First-principles data

Within SevenNet-l3i5 (machine-learned potential), Ag is found to have a shear modulus (Hill average) of 21.60 GPa, a Young's modulus (Hill average) of 60.15 GPa, a Poisson's ratio (Hill average) of 0.393, a longitudinal speed of sound in a polycrystal of 3.508 km/s, a transverse speed of sound in a polycrystal of 1.476 km/s and an elastic Debye temperature of 189.4 K. In the lab, it shows a shear modulus of 30.3 GPa (fcc), a Young's modulus of 75.8 GPa (fcc, average), a Poisson's ratio of 0.367 (293 K, isotropic aggregate), a longitudinal speed of sound of 3640 m/s (fcc, 293 K), a transverse speed of sound of 1610 m/s (298 K) and a Debye temperature of 215 K (fcc).
Within PET-OMat-S+D3(BJ) (machine-learned potential), ZnMnTe₂ (Cm) is found to have a bulk modulus of 44 GPa.